The Ti$_\text{i}$ defect in Mo$_{2}$N (dimolybdenum nitride) in I4$_{1}$/amd was studied in PBEsol on r2SCAN geometries (remark: not checked against measurements; the host's order may not be its lowest; the perfect host can distort, which makes this less sure; a lower, rearranged form of the interstitial may be missing), where its solution energy (against bulk Ti) equals 4.61 eV.

Within r2SCAN+rVV10 in VASP, adsorption structure of AlCl₃ on bare, non-hydroxylated β-Si₃N₄(0001) (coverage 0.67 × 10¹⁴ cm⁻², molecular state) (remark: not checked against measurements; the surface is metastable, as it has a lower form; at best metastable, as a reacted form is lower in r2SCAN+rVV10) is found to have an adsorption energy (against half a free Al2Cl6 molecule) of -3.53 eV.

Within HSE06 ΔSCF on r2SCAN+rVV10 geometries, a C atom (in C7H11HfN; bonded to 3 H and N; one of 2 alike) of the adsorbed product of the step O-H* + O-Hf(C5H5)(NMe2)2* → (O)2Hf(C5H5)(NMe2)* + HNMe2 (earlier: HfCp(NMe2)3 binds at O-H and loses NMe2 as HNMe2) on hydroxyl-covered monoclinic HfO$_{2}$($\bar{1}$11) with OH densities of 2.3 nm⁻² (terminal) and 2.3 nm⁻² (bridging) (coverage 0.76 × 10¹⁴ cm⁻²) (remark: its lab check passed, but had no case like this; the product may have lower forms) is found to have a core-level C 1s binding energy (from the vacuum level of the adsorbate-free surface, calibrated to one measured line) of 290.41 eV.

the Ti-terminated rock-salt TiN(111) / L12 Al3Sc(111) junction (bottom-to-top order, commensurate at 4:1 surface unit cells, ≤1.8% strain, close-packed directions aligned) was studied in DFT (r2SCAN) (remark: this method missed its lab check; an idealized interface), where its work of adhesion (between the lower TiN and the upper Al3Sc) equals 3.92 J/m².

B2 ScRu in Pm-3m (averaged over orientations, single crystal with fully diffuse surfaces) was studied in PBEsol + a Boltzmann size-effect model (remark: not checked against measurements; its bulk resistivity comes from a calculation that missed its lab check), where its square-wire resistivity at 295 K (5 nm wide) equals 21.7 μΩ cm, its square-wire resistivity at 295 K (10 nm wide) equals 14.8 μΩ cm, its square-wire resistivity at 295 K (20 nm wide) equals 11.3 μΩ cm and its square-wire resistivity at 295 K (50 nm wide) equals 9.30 μΩ cm.

wurtzite-structure AlN with 16.7% of its cation sites occupied by In ((0001) thin film under +2% biaxial strain, one quasirandom Al$_{40}$In$_{8}$N$_{48}$ supercell) was studied in DFT-LDA (remark: not checked against measurements), where its static permittivity perpendicular to c (at fixed strain) equals 9.12 and its static permittivity along c (at fixed strain) equals 10.60.

Within HISS, a normal Si-Si bond with added oxygen near the Si(001)/SiO$_{2}$ interface in model 3 (d$_{int}$ = 1.6 Å (in Si, from interface #1)) (remark: one site in one model; not checked against measurements) is found to have a passivation reaction energy (negative if exothermic) exchanging atoms with O2 molecules (Fermi level at mid-gap of Si) of -4.56 eV and a passivation reaction energy (negative if exothermic) from H2O, releasing H2 (Fermi level at mid-gap of Si) of -1.80 eV.

The recoil ejection of CuCl from the surface of Cl-modified Cu(110) (1.4 Cl nm⁻² added to the bare surface) (kick along the outward normal to the group CuCl as a whole with ligands that it shared with its neighbours, which has 7 Cu-Cu and 1 Cl-Cu bonds to the surface and whose Cu lies 1.83 Å below the highest atom, 0.72 nm² cell at 0 K, one trajectory after a recoil of 4.452 eV) was studied in r2SCAN molecular dynamics, where its magnetic moment within the CuCl's atomic spheres (at 20.61 fs) equals 0.00 μB, its magnetic moment within the CuCl's atomic spheres (at 37.28 fs) equals 0.00 μB, its magnetic moment within the CuCl's atomic spheres (at 63.94 fs) equals 0.00 μB, its magnetic moment within the CuCl's atomic spheres (at 90.71 fs) equals 0.00 μB, its magnetic moment within the CuCl's atomic spheres (at 130.9 fs) equals 0.00 μB and its magnetic moment within the CuCl's atomic spheres (at 184.48 fs) equals 0.00 μB.

Within CCSD(T)//ωB97X-D3(BJ), gaseous ZnEt(NHMe) (name: ethyl(methylamido)zinc) (remark: not checked against measurements) is found to have a vertical ionization energy of 8.08 eV and an adiabatic ionization energy of 7.86 eV.

Within r2SCAN+rVV10, the removal of one surface atom as InF3(g) on rearranged form of amorphous InGaZnO4 with OH, after adsorbing 5.2 HF per nm² (1.16 nm² cell) (remark: not checked against measurements; a rebuilt layer, which a real surface needn't reach; an upper bound; one patch of a glass that a learned potential made) is found to have a removal energy (at the easiest site found, with any ligands taken from the surface) of 4.86 eV.

a 180°-twisted heterobilayer of SnSe$_{2}$ atop HfSe$_{2}$ sliding from the stacking sequence AbC AcB to AbC BaC (stacking order: bottom → top, anions: uppercase, in-plane lattices: strained to match) was studied in optB86b-vdW (remark: not checked against measurements), where its lattice constant equals 3.777 Å, its change in the electrostatic potential step (vacuum above minus below) equals -109.7 mV and its switchable 2D polarization (half the magnitude of the change in the vertical dipole per area) equals 0.485 pC/m.

Within PBE0-D3(BJ)//ωB97X-D3(BJ), the gas-phase dissociative electron attachment e⁻ + HfPhCl3 → HfPhCl2 + Cl⁻ (remark: not checked against measurements) is found to have a thermochemical threshold energy at 0 K of 1.82 eV.

A Ti atom (in C9H21O3Ti; bonded to 3 O, and to 2 O of the surface) of the adsorbed product of the step O-H* + Ti(OiPr)4 → O-Ti(OiPr)3* + iPrOH on hydroxylated anatase TiO$_{2}$ (001) facet with 4.7 singly coordinated OH groups per nm² (coverage 0.78 × 10¹⁴ cm⁻²) was studied in HSE06 ΔSCF on r2SCAN+rVV10 geometries (remark: its lab check passed, but had no case like this; the real surface's full reconstruction is left out; the product may have lower forms; less sure for a transition metal in a compound), where its core-level Ti 2p3/2 binding-energy shift (relative to the substrate's own line) equals -1.12 eV.

The O$_\text{C}$ defect in 3C-carborundum (q = +1, 1 unpaired spin) was studied in hybrid DFT (HSE06), where its on-site force constant of O (in any direction) equals 7.0 eV/Å².

Within HSE06 on r2SCAN geometries, vacancy-assisted Co migration in Mo$_{2}$C (molybdenum hemicarbide) in Pbcn (replacing molybdenum, paired with a molybdenum vacancy, with a < c < b) (remark: a hybrid on so coarse a k-mesh is unreliable in a metal) is found to have a magnetic moment of Co (in the lowest state) of 1.90 μB.

An O atom (bonded to 3 In; 2.82 Å from the defect) at interstitial H (charge -1; as H on metal; nearest metals In at 1.8 Å, In at 2.0 Å, In at 3.1 Å, In at 3.4 Å and In at 3.4 Å) in a-In$_{2}$O$_{3}$ was studied in HSE06 on r2SCAN geometries (remark: such values missed their lab check; a learned potential made the glass; usually not the lowest form at this charge; includes a lasting rearrangement of the glass), where its quadrupole coupling C_Q of ¹⁷O equals 4.71 MHz.

A free-standing 0.22 nm thick (0001) film of Os in P63/mmc (1 atomic layer, 300 K, current along [1-100]) was studied in PBEsol on rescaled r2SCAN geometries (remark: not checked against measurements; the relaxation wasn't fully converged; functionals differ widely on its moments), where its ballistic conductance per width (Fermi level shifted by -0.2 eV) equals 10.6 G₀/nm, its ballistic conductance per width (Fermi level shifted by -0.1 eV) equals 10.8 G₀/nm, its ballistic conductance per width (Fermi level shifted by +0.1 eV) equals 11.2 G₀/nm and its ballistic conductance per width (Fermi level shifted by +0.2 eV) equals 11.3 G₀/nm.

Within RPBE ΔSCF on r2SCAN+rVV10 geometries, a Cl atom (bonded to 3 Mo of the surface) of the adsorbed product of the step SiH2Cl2 → SiH2Cl* + Cl* on adsorbate-free Mo(110) (coverage 0.89 × 10¹⁴ cm⁻²) (remark: its lab check passed, but had no case like this; the product may have lower forms) is found to have a core-level Cl 2p3/2 binding energy (from the Fermi level, calibrated to one measured line) of 199.42 eV.

the pre-reaction complex of the gas-phase protolysis WO$_{2}$Cl$_{2}$ + CH$_{3}$OH → WO$_{2}$(CH$_{3}$O)Cl + HCl (spin singlet) was studied in PBE0-D3(BJ)//ωB97X-D3(BJ) (remark: not checked against measurements), where its enthalpy at 298 K relative to the separated reactants equals -47.9 kJ/mol.

Within RPBE on rescaled r2SCAN geometries, B trapped at a vacancy of Cu in CuAl2 in I4/mcm (B next to 2 Cu and 8 Al, including the vacancy's formation, B taken from B2H6 with release of H2, removed Cu referred to the pure element) (remark: not checked against measurements) is found to have a solution energy (without zero-point energy) of 1.70 eV and a solution energy (with zero-point energy from r2SCAN) of 1.32 eV.

Within PBEsol on r2SCAN+rVV10 geometries, a free film of rock salt (Fm-3m) AlN (bare, from bulk and surface energies alone) (remark: the same calculation in r2SCAN+rVV10 missed its lab check; rough under about 2 nm) is found to have a thickness below which it is more stable than the wurtzite (P63mc) phase (at that phase's density) of 1.1 nm.

The added Rh atom (originally bonded to 3 Rh) carrying 3 HCOO on Rh(111) with an adatom (1.55 nm² cell) was studied in r2SCAN+rVV10 (remark: a state may be metastable; r2SCAN+rVV10's magnetism here may be an artefact), where its Bader charge of the Rh atom equals 0.63 e, its total Bader charge of the ligands equals -1.78 e, its outward displacement of the Rh atom equals 0.22 Å, its length of the Rh atom's shortest bond to the surface equals 2.52 Å and its number of the Rh atom's remaining bonds to the surface equals 3.

Within ωB97M-V//ωB97X-D3(BJ), gaseous CoBr(CO)2 (name: bromodicarbonylcobalt) is found to have a change in the cation's energy on relaxing from the neutral's geometry of -0.44 eV.

Within scalar-relativistic ωB97M-V, the isolated neutral O–Ne diatomic system (state: lowest found, energy reference: free atoms) (remark: not checked against measurements) is found to have an interaction energy (2.2 Å apart) of 0.127 eV, an interaction energy (2.4 Å apart) of 0.042 eV and an interaction energy (2.6 Å apart) of 0.010 eV.